Simulation summary

Formula & Symmetry & Functional & Remark & Result \\
\hline
TiW4B6 (titanium tungsten boride) & Cmmm, #65 & r²SCAN & - & Ti 3d PDOS at EF (states/eV/Ti atom) 0.63; W 5d PDOS at EF (states/eV/W atom) 0.59; B 2p PDOS at EF (states/eV/B atom) 0.084 \\
MgNiGa6 intermetallic & R-3m, #166 & r²SCAN & metallic, and in good metals electrons carry most of the heat & K/μ 2.59; longitudinal sound velocity vL 4.20 km/s; shear wave velocity 2.12 km/s; mean acoustic wave velocity 2.38 km/s; TD 271 K; κL,min 0.69 W m⁻¹ K⁻¹ \\
Mg4PtSn intermetallic & C2/c, #15 & r²SCAN & - & electronic DOS at the Fermi energy 0.33 per eV per atom \\
Y10C3Bi4 & I4/mmm & r²SCAN+rVV10 & - & average Bader charge of Y 1.52 e; average Bader charge of C -2.38 e; average Bader charge of Bi -2.01 e \\
RbErS2 (rubidium erbium sulfide) & R-3m, #166 & r²SCAN+rVV10 & - & K/μ 1.59; longitudinal sound velocity vL 4.32 km/s; shear wave velocity 2.53 km/s; mean acoustic wave velocity 2.80 km/s; TD 280 K; κL,min 0.59 W m⁻¹ K⁻¹ \\
Pd2CuAg5 intermetallic & Pbam, #55 & r²SCAN & - & reflectivity for light of wavelength 450 nm 49 %; reflectivity for light of wavelength 550 nm 58 %; reflectivity for light of wavelength 633 nm 66 %; reflectivity for light of wavelength 650 nm 66 % \\
BaCaAu2Sn2 intermetallic & P-3m1, #164 & r²SCAN & - & real dielectric function ε1(633 nm) 7.6; dielectric loss factor ε″ at 633 nm wavelength 18 \\
MnSnO3 & R3c & r²SCAN+U shifted to the HSE06 gap & - & static index of refraction (electronic only) 2.01; ε_inf 4.04; refractive index n (λ = 589 nm) 2.11; static electronic birefringence 0.054; refractive-index anisotropy at 589 nm 0.109; energy at which direct absorption first reaches 1 per micrometre 2.24 eV \\
Li4AmAs2 (lithium americium arsenide) & R-3m, #166 & r²SCAN & - & Fermi-level DOS including spin-orbit effects 0.38 per eV per atom \\
Ag2SeF6 & P4_2/mnm, #136 & r²SCAN & - & average Bader charge of Ag 0.84 e; average Bader charge of Se 2.32 e; average Bader charge of F -0.67 e \\
SbN2H6F5 & Pnma & r²SCAN+rVV10 & - & energy above the convex hull 81 meV/atom; crystal binding energy relative to isolated atoms 3.58 eV atom⁻¹; mass per unit volume 3.39 g/cm³; formation energy with SOC -1.375 eV atom⁻¹ \\
Ag4Hg3Sn2Se9 (silver mercury tin selenide) & P1, #1 & r²SCAN+rVV10 & - & average volume of silver atoms by Bader partitioning 22.6 Å³; average volume of mercury atoms by Bader partitioning 26.0 Å³; average volume of tin atoms by Bader partitioning 21.6 Å³; average volume of selenium atoms by Bader partitioning 30.3 Å³ \\